Computed values

reaction Si2H6* → 2 SiH3* on Ir(111) precovered with 2.5 Me-amd per nm², 1.61 nm² cell, Me-amd: N,N'-dimethylacetamidinate; harmonic transition-state theory on r2SCAN+rVV10//rev-vdW-DF2 (remark: the same calculation in rev-vdW-DF2 missed its lab check on clean surfaces' barriers; the path may rise further; any barrier to entering the layer is left out; only an estimate, as no saddle converged); log10 of the reactive sticking coefficient at 300 °C, neglecting site blocking by the layer -4.1
the reaction Rh(acac)3* → Rh(acac)2* + acac* on Rh(111) precovered with 1.3 acac per nm², 1.57 nm² cell, acac: acetylacetonate; harmonic transition-state theory on rev-vdW-DF2 (remark: this method missed its lab check on clean surfaces' barriers; any barrier to entering the layer is left out; DFT didn't follow the whole path; may be too fast, as any rise to the separated fragments isn't counted; further bonds break past the saddle); log10 of the reactive sticking coefficient at 300 °C, neglecting site blocking by the layer -9.2
the reaction CoCp(CO)2* → Co(cyclo[CCHCHCHCH])(CO)2* + H* on Co/Si-terminated CoSi(100) precovered with 2.6 N(CH3)2 per nm², 1.56 nm² cell; harmonic transition-state theory on RPBE//rev-vdW-DF2 (remark: may be too fast, as any rise to the separated fragments isn't counted); log10 of the reactive sticking coefficient at 300 °C, neglecting site blocking by the layer -11.8
reaction Ti(CH3CH(CH3)O)4* → Ti(CH3CH(CH3)O)3(CH3C(CH3)O)* + H* on Si-terminated C54-TiSi2(111) precovered with 13.2 H per nm², 1.82 nm² cell; harmonic transition-state theory on RPBE//rev-vdW-DF2 (remark: the layer has a lower arrangement that the search missed; the surface itself rearranges; the layer rearranges into a higher form than its reference, and a lower one may exist; the search may have missed a lower arrangement of the layer; may include a further rebuilding of the surface; may be too fast, as any rise to the separated fragments isn't counted); log10 of the reactive sticking coefficient at 300 °C, neglecting site blocking by the layer -30.3
elementary step CH$_{3}$CH$_{2}$OH* → CH$_{3}$CHOH* + H* on CH$_{2}$CHCH$_{2}$-covered Mo(110) with 2.7 preadsorbed CH$_{2}$CHCH$_{2}$ per nm², 1.12 nm² cell; harmonic transition-state theory on r2SCAN+rVV10//rev-vdW-DF2 (remark: the same calculation in rev-vdW-DF2 missed its lab check on clean surfaces' barriers; any barrier to entering the layer is left out); log10 of the reactive sticking coefficient at 300 °C, neglecting site blocking by the layer -2.3
step Ru(acac)2(CO)$_{2}$* → Ru(CH$_{3}$C(O)CHC(CH$_{2}$)O)(acac)(CO)$_{2}$* + H* on the (0001) face of ruthenium precovered by 12.6 Si atoms per nm², 1.59 nm² cell, acac: acetylacetonate; harmonic transition-state theory on RPBE//rev-vdW-DF2 (remark: the layer has a lower arrangement that the search missed; the search may have missed a lower arrangement of the layer; DFT didn't follow the whole path; may be too fast, as any rise to the separated fragments isn't counted); log10 of the reactive sticking coefficient at 300 °C -30.0
surface dissociation step AlH$_{2}$(CH$_{3}$)* + * → AlH(CH$_{3}$)* + H* on Al/Ru-terminated RuAl(110); harmonic transition-state theory on RPBE//rev-vdW-DF2; log10 of the reactive sticking coefficient at 300 °C 0.0
the reaction SiH2I2* → SiHI2* + H* on Si-terminated Mo3Si(110) precovered with 7.4 Br per nm², 1.35 nm² cell; harmonic transition-state theory on optB88-vdW//rev-vdW-DF2 (remark: the same calculation in rev-vdW-DF2 missed its lab check on clean surfaces' barriers; the layer rearranges into a higher form than its reference, and a lower one may exist; any barrier to entering the layer is left out; only an estimate, as no saddle converged); log10 of the reactive sticking coefficient at 300 °C, neglecting site blocking by the layer -9.6
splitting of surface-bound TaCl$_{5}$ into adsorbed TaCl$_{4}$ and one chlorine adatom on the aluminum-terminated (110) face of Al$_{3}$Ta precovered with 4.3 iodine atoms per square nanometer, 1.4 nm² cell; harmonic transition-state theory on optB88-vdW//rev-vdW-DF2 (remark: the same calculation in rev-vdW-DF2 missed its lab check on clean surfaces' barriers; any barrier to entering the layer is left out); log10 of the reactive sticking coefficient at 300 °C, neglecting site blocking by the layer -1.8
reaction Ni(CH2CHCH2)(Cp)* → Ni(CH2CHCH)(Cp)* + H* on Al/Ni-terminated NiAl(110) precovered with 22.4 Ni per nm², 0.94 nm² cell; harmonic transition-state theory on r2SCAN+rVV10//rev-vdW-DF2 (remark: the same calculation in rev-vdW-DF2 missed its lab check on clean surfaces' barriers; the surface itself rearranges; may include the slab's own magnetism; the layer rearranges into a higher form than its reference, and a lower one may exist; only an estimate, as no saddle converged; may be too fast, as any rise to the separated fragments isn't counted); log10 of the reactive sticking coefficient at 300 °C 0.0
the reaction AlH3(N(CH3)3)* → AlH3* + N(CH3)3* on Al-terminated θ-CuAl2(001) precovered with 6.2 I per nm², 1.46 nm² cell; harmonic transition-state theory on RPBE//rev-vdW-DF2 (remark: the surface itself rearranges; any barrier to entering the layer is left out; no saddle, and the path may rise further; may be too fast, as any rise to the separated fragments isn't counted); log10 of the reactive sticking coefficient at 300 °C, neglecting site blocking by the layer -12.6
the reaction SiHCl3* → SiCl3* + H* on Si-terminated PtSi(011) (axes b < a < c) precovered with 6.3 Cl per nm², 1.58 nm² cell; harmonic transition-state theory on RPBE//rev-vdW-DF2 (remark: the surface itself rearranges; may be too fast, as any rise to the separated fragments isn't counted); log10 of the reactive sticking coefficient at 300 °C, neglecting site blocking by the layer -27.7
the reaction TaI5* → TaI4* + I* on Si-terminated TaSi2(10-12) precovered with 6.5 CH3 per nm², 1.53 nm² cell; harmonic transition-state theory on rev-vdW-DF2 (remark: this method missed its lab check on clean surfaces' barriers; the surface itself rearranges; any barrier to entering the layer is left out; may be too fast, as any rise to the separated fragments isn't counted); log10 of the reactive sticking coefficient at 300 °C, neglecting site blocking by the layer -0.3
the reaction Co(CO)3(NO)* → Co(CO)3* + NO* on Al/Co-terminated CoAl(110) precovered with 4.4 CH3 per nm², 0.91 nm² cell; harmonic transition-state theory on RPBE//rev-vdW-DF2 (remark: the barrier may be too high, as the path starts above the reactants' lowest state; the saddle has no imaginary mode on a rigid slab; the layer rearranges into a higher form than its reference, and a lower one may exist; may be too fast, as any rise to the separated fragments isn't counted); log10 of the reactive sticking coefficient at 300 °C, neglecting site blocking by the layer -8.3
reaction AlH3(N(CH3)3)* → AlH3* + N(CH3)3* on Al/Sc-terminated Al3Sc(111) precovered with 2.5 Me-amd per nm², 2.03 nm² cell, Me-amd: N,N'-dimethylacetamidinate; harmonic transition-state theory on rev-vdW-DF2 (remark: this method missed its lab check on clean surfaces' barriers; the layer rearranges into a higher form than its reference, and a lower one may exist; only an estimate, as no saddle converged; may be too fast, as any rise to the separated fragments isn't counted); log10 of the reactive sticking coefficient at 300 °C, neglecting site blocking by the layer 0.0
WO$_{2}$Cl$_{2}$(ads) → WOCl$_{2}$(ads) + O(ads) on tetragonal WSi$_{2}$(112) (Si termination, Si precoverage 14.5 nm⁻²), 1.24 nm² cell; harmonic transition-state theory on r2SCAN+rVV10//rev-vdW-DF2 (remark: the same calculation in rev-vdW-DF2 missed its lab check on clean surfaces' barriers; the saddle has no imaginary mode on a rigid slab; the search may have missed a lower arrangement of the layer; the saddle is mainly another motion than the bond's breaking; may be too fast, as any rise to the separated fragments isn't counted); log10 of the reactive sticking coefficient at 300 °C 0.0
reaction Rh(CH2CHCH2)(CO)2* → Rh(CH2CCH2)(CO)2* + H* on Si-terminated MnP-type RhSi(011) (axes b < a < c) precovered with 3.8 N(CH3)2 per nm², 1.58 nm² cell; harmonic transition-state theory on RPBE//rev-vdW-DF2 (remark: the barrier may be too low, as DFT didn't follow the whole path; may be too fast, as any rise to the separated fragments isn't counted); log10 of the reactive sticking coefficient at 300 °C, neglecting site blocking by the layer -28.8
reaction NbH3Cp2* → NbH2Cp2* + H* on Si-terminated NbSi2(10-12) precovered with 4.9 I per nm², 2.05 nm² cell; harmonic transition-state theory on rev-vdW-DF2 (remark: this method missed its lab check on clean surfaces' barriers; the surface itself rearranges; any barrier to entering the layer is left out; may be too fast, as any rise to the separated fragments isn't counted); log10 of the reactive sticking coefficient at 300 °C, neglecting site blocking by the layer -2.0
decomposition of SiHCl$_{3}$* to SiCl$_{3}$* + H* on Ru/Si-terminated RuSi(110) in the CsCl structure type, preloaded with 12.3 O/nm², 0.97 nm² cell; harmonic transition-state theory on rev-vdW-DF2 (remark: this method missed its lab check on clean surfaces' barriers; the layer has a lower arrangement that the search missed; the barrier may be too high, as the path starts above the reactants' lowest state; the surface itself rearranges; counts from the reactant's rearranged layer; the top may be too high, as its layer is in a higher form than the reactant's; the search may have missed a lower arrangement of the layer; may include a further rebuilding of the surface; may be too fast, as any rise to the separated fragments isn't counted); log10 of the reactive sticking coefficient at 300 °C, neglecting site blocking by the layer -14.5
reaction SiH$_{3}$Cl* → SiH$_{3}$* + Cl* on Si-terminated IrSi(011) (axes b < a < c) precovered with 19.1 Ir per nm², 1.57 nm² cell; harmonic transition-state theory on rev-vdW-DF2 (remark: this method missed its lab check on clean surfaces' barriers; the path may rise further; only an estimate, as no saddle converged; may be too fast, as any rise to the separated fragments isn't counted; a reactant or product has no intact minimum; further bonds break past the saddle); log10 of the reactive sticking coefficient at 300 °C -0.2
the reaction SiH3CH3* → CH3* + SiH3* on Si-terminated tetragonal MoSi2(112) precovered with 8.1 Cl per nm², 1.24 nm² cell; harmonic transition-state theory on r2SCAN+rVV10//rev-vdW-DF2 (remark: the same calculation in rev-vdW-DF2 missed its lab check on clean surfaces' barriers; the layer has a lower arrangement that the search missed; the surface itself rearranges; the layer rearranges into a higher form than its reference, and a lower one may exist; may include a further rebuilding of the surface); log10 of the reactive sticking coefficient at 300 °C, neglecting site blocking by the layer -25.1